Calculated properties

r²SCAN+rVV10 run on ClF3 adsorbed on the hydroxylated monoclinic ZrO2 (-111) surface (4.5 bridging OH/nm²), non-dissociative adsorption, θ = 0.75 nm⁻² (remark: at best metastable, as a reacted form is lower in r2SCAN+rVV10) finished: shortest adsorbate–surface F–Zr distance = 2.15 Å, shortest adsorbate–surface Cl–O distance = 1.91 Å, minimum H-bond length, surface O-H···F (H···acceptor distance) = 1.78 Å, largest Cl-F bond length change upon adsorption = 0.304 Å
r²SCAN+rVV10 run on atomic F/ZrN(100), clean surface, adsorbate density 0.73 nm^-2 (remark: the program warned about an electronic state) finished: shortest adsorbate–surface F–Zr distance = 1.97 Å